{"formula": "CoNiAl2", "sg": "Cmcm, no. 63", "case": "under biaxial strain of +1% in the (001) plane", "xc": "EAM (force field)", "atomic volume [A^3/atom]": 13.4}
{"formula": "Ti2Ta2NbRu5", "sg": "P4/mmm, no. 123", "xc": "SevenNet-0 (machine-learned potential)", "ΔHf [eV atom⁻¹]": -0.51}
{"formula": "Cd3Zn2O5", "sg": "R-3m", "xc": "DFT (PBEsol)", "ΔHf [eV atom⁻¹]": -1.15}
{"formula": "ordered W0.25Mo0.75N", "sg": "Fmm2, no. 42", "case": "uniaxially strained by -0.8% along [010]", "xc": "DFT (PBEsol)", "maximum distance from Mo to its first-shell neighbors [Å]": 2.190, "mean lateral strain ε_lat [%]": 0.183}
{"formula": "GdNi9Al2", "sg": "R-3m, no. 166", "xc": "PBE+U", "atomic volume [A^3/atom]": 12.8}
{"formula": "NiCoPt2", "sg": "Cmmm, no. 65", "case": "under biaxial strain of -2% in the (010) plane", "xc": "vdW-DF-cx", "electronic DOS in a window of about ±0.2 eV centered on the Fermi energy [states/eV per atom]": 1.275, "average vF [10⁵ m/s]": 3.025, "spin polarisation of the electronic states near the Fermi level [%]": -56.87, "max. atomic spin moment ms [μ_B]": 1.740}
{"formula": "α-Al2O3", "sg": "R-3c, no. 167", "case": "external pressure of 2 GPa", "expt.": "Al2O3 (α, R-3c) at ambient pressure: band gap = 8.8 eV (300 K)", "xc": "BLYP", "calculated direct band gap [eV]": 6.516}
{"formula": "tetragonal PbTiO3", "case": "under biaxial strain of -2% in the (001) plane", "xc": "DFT (PBE)", "calculated direct band gap [eV]": 2.796}
{"formula": "In4GaAlN6", "sg": "P3m1, no. 156", "xc": "PW91", "remark": "doubtful: the gap is so narrow that the bands may be inverted", "electron band mass [mₑ]": 0.05}
{"formula": "ordered Zr2In0.5Al0.5N", "sg": "P-6m2, no. 187", "case": "under biaxial strain of -2% in the (0001) plane", "xc": "DFT (PBEsol)", "length of lattice vector a [Å]": 3.181, "unit-cell edge length c [Å]": 14.78, "mass density [g cm⁻³]": 6.858, "mean nearest-neighbor separation [Å]": 2.435, "shortest Al–X distance (X in the first shell) [Å]": 2.976, "maximum distance from Al to its first-shell neighbors [Å]": 3.181}
{"formula": "ordered MgS0.25Te0.75", "sg": "P-4m2, no. 115", "xc": "PET-MAD-S 1.6 (machine-learned potential)", "G_VRH [GPa]": 14.20, "polycrystalline Young's modulus (Hill) [GPa]": 38.02, "stiffness matrix element C11 [GPa]": 62.67, "stiffness matrix element C12 [GPa]": 21.70, "stiffness matrix element C13 [GPa]": 33.83, "stiffness matrix element C33 [GPa]": 49.70}
{"formula": "ordered InP0.25Sb0.75", "sg": "Cm, no. 8", "case": "under biaxial strain of +1.6% in the (010) plane", "xc": "DFT (PBEsol)", "calculated E_gap [eV]": 0.00}
{"formula": "SiGe", "sg": "P-6m2", "case": "-0.8% biaxial strain in the (0001) plane", "xc": "DFT (PBE)", "remark": "doubtful", "average ε∞": 14.26}
{"formula": "LaLuNb2O8", "sg": "I-4", "xc": "DFT (PBE)", "atomic volume [A^3/atom]": 13.3}
{"formula": "rock-salt LaP", "xc": "PBEsol+SOC", "calculated E_gap [eV]": 0.00}
{"formula": "NaCl-type CsBr", "expt.": "a = 7.23 Å (β, rock-salt); CsBr (phase not stated): density = 4.5692 g/cm³ (80 K)", "xc": "DFT (PBE)", "length of lattice vector a [Å]": 7.387, "mass density [g cm⁻³]": 3.507, "mean nearest-neighbor separation [Å]": 3.693, "shortest Cs–X distance (X in the first shell) [Å]": 3.693, "maximum distance from Cs to its first-shell neighbors [Å]": 3.693}